DFT results

DFT (r2SCAN) predicts that TaTiHf4Nb2Si8 [Cmmm] has a density of 8.594 g/cm³, a mean distance to the nearest neighbour of 2.625 Å, a lattice constant a of 7.428 Å, a lattice constant b of 9.318 Å, a lattice constant c of 7.556 Å and a mean distance from Ti to its 4 nearest neighbours of 2.587 Å. hybrid DFT (HSE06) gives ordered Sc0.5Ga0.5N (11-20) [P3m1] (film thickness 6.8 Å) a calculated band gap of 2.97 eV. HSE06@PBE predicts that the (010) surface of In3AlP4 [Cm] (10.3 Å film) has an ionization energy of 5.74 eV. DFT (PBEsol) gives LiZnPTe3Se [P1] (remark: doubtful: the cells may differ in a second way, such as a distortion that only some of them made, so their differences needn't come from the stated change) a volume of 28.3 Å³/atom. MACE-MPA-0 (machine-learned potential) predicts that CdHgS3Zn [P3m1] has a shear modulus (Hill average) of 17.96 GPa, a Young's modulus (Hill average) of 48.44 GPa, an elastic constant C11 of 80.32 GPa, an elastic constant C12 of 37.56 GPa, an elastic constant C13 of 36.87 GPa and an elastic constant C33 of 99.48 GPa. DFT (PBE) gives a neutral Al vacancy in AlP [Imm2] (under -1% of biaxial strain in the (110) plane, 32-atom cell) (remark: doubtful: the moment doesn't fit the electron count, so bands are partly filled on this k-mesh) a net spin moment of the cell of 1.889 μB and a largest spin moment on one atom of 0.402 μB. DFT (PBEsol) gives a neutral nitrogen monovacancy (next to 2 Si) in N8Si3Zr3 [R3] (28-site supercell) a calculated gap between filled and empty levels of 0.171 eV. rev-vdW-DF2 gives an ultrathin sheet of CoH2O2 [P-3m1] (layer count 2) a spin polarisation near the Fermi level of -99.80 % and a largest spin moment on one atom of 2.608 μB. DFT (PBEsol) predicts that a niobium-for-tungsten substitution (site 5 of 5) in ordered WGe0.4Si1.6 [I4mm] (20% Nb substitution) has a density of states within about 0.4 eV of the Fermi level of 0.202 states/eV per atom. PET-MAD-S 1.6 (machine-learned potential) gives BScSe3 [I-4m2] a volume of 20.6 Å³/atom. PBE+D3(BJ) predicts that Al5Cu2 [P-1] has a density of states within about 0.2 eV of the Fermi level of 0.323 states/eV per atom. DFT (PBEsol) gives In2GaAlO6 [R3] a density of 6.601 g/cm³, a mean distance to the nearest neighbour of 1.956 Å, a lattice constant a of 5.205 Å, a lattice constant c of 13.59 Å, a mean distance from In to its 6 nearest neighbours of 2.186 Å and a mean distance from Ga to its 6 nearest neighbours of 2.018 Å. DFT (PBEsol) predicts that an ultrathin sheet of ordered Mo0.5W0.5Te2 (remark: doubtful) has a lattice constant a of 3.430 Å and a lattice constant b of 6.262 Å. DFT (PBEsol) gives ThCr2Si2-type Ba122 a formation energy of -0.62 eV/atom. DFT (PBE) gives a neutral tungsten-on-niobium antisite defect in AsNb2P3W2 [Fmm2] (24-site supercell) a density of states within about 0.4 eV of the Fermi level of 0.414 states/eV per atom. PBE+D3(BJ) gives an ultrathin sheet of ordered Sb2Se0.5Te2.5 [Cm] (layer count 2) a mean distance to the nearest neighbour of 2.960 Å, a height between the outermost atoms of 17.40 Å and a mean spacing of the layers of 9.940 Å. hybrid DFT (HSE06) gives a neutral antimony monovacancy (site 3 of 3) in a sheet of Sb3ScSe2Te4 (20-site supercell) (remark: doubtful) an electron affinity of 5.07 eV. DFT (r2SCAN) predicts that marcasite-type nickel diantimonide (010) (film thickness 6.4 Å) (remark: doubtful: it includes the strain energy of another functional's geometry) has a surface energy of 0.91 J/m2. DFT (PBEsol) predicts that a selenium-for-arsenic substitution in AsBr3Y2 [P4/mmm] (1 in every 4 substituted) has a substitution energy of -1.80 eV. hybrid DFT (HSE06) predicts that a sheet of Sn2PtS4Se2 has a calculated widest gap near the Fermi level of 2.334 eV and a calculated gap between filled and empty levels of 2.334 eV. DFT-LDA gives a titanium-for-hafnium substitution in HfNbS6Sn [P3m1] (1 in every 4 substituted) a density of states within about 0.4 eV of the Fermi level of 0.277 states/eV per atom. DFT (PBEsol) gives an ultrathin sheet of VF4 (vanadium tetrafluoride) a largest spin moment on one atom of 1.072 μB. hybrid DFT (HSE06) gives the (11-20) surface of Ba2ScTaS6 [R-3] (3.5 Å film) an ionization energy of 5.93 eV. DFT-LDA predicts that a thin (001)-oriented layer of TaC (tantalum carbide) (approx. thickness 9 Å, Nb instead of the outermost Ta) has a density of states within about 0.2 eV of the Fermi level of 0.417 states/eV per atom.